Computed values

HSE06 run on RuAgCo2Al4 (I4/mmm) finished: density of states within about 0.2 eV of the Fermi level = 0.182 states/eV per atom, shear modulus (Hill average) = 108.7 GPa, Young's modulus (Hill average) = 271.7 GPa, elastic constant C11 = 321.8 GPa, elastic constant C12 = 109.7 GPa, elastic constant C13 = 126.9 GPa
r2SCAN run on Al4AuCaGe2 (R-3m) finished: density of states within about 0.2 eV of the Fermi level = 0.158 states/eV per atom
PBEsol run on Zn2CuRu (Fm-3m) finished: density of states within about 0.2 eV of the Fermi level = 0.304 states/eV per atom, mean Fermi velocity = 6.176 10⁵ m/s, energy relative to the P4/mmm structure = 85.69 meV/atom
r2SCAN run on Sn4Pt (Ccce), +1% uniaxial strain along [100] finished: density of states within about 0.2 eV of the Fermi level = 0.277 states/eV per atom, energy relative to the unstrained cell = 0.873 meV/atom, uniaxial stress, positive in tension = 1.094 GPa
r²SCAN+rVV10 run on CuSr2O2Cl2 (I4/mmm) finished: density of states within about 0.2 eV of the Fermi level = 0.119 states/eV per atom
r2SCAN run on CuPtWNb (Pmm2), at 4 GPa finished: density of states within about 0.2 eV of the Fermi level = 0.636 states/eV per atom, mean Fermi velocity = 4.164 10⁵ m/s
HSE06 run on TiC (P63/mmc), at 2 GPa finished: density of states within about 0.2 eV of the Fermi level = 0.166 states/eV per atom, mean Fermi velocity = 6.219 10⁵ m/s
PBEsol run on CuRh4Sc5 (P4/mmm), +3% shear strain between [100] and [001] finished: density of states within about 0.2 eV of the Fermi level = 0.434 states/eV per atom, energy relative to the unstrained cell = 2.528 meV/atom, shear stress = 1.710 GPa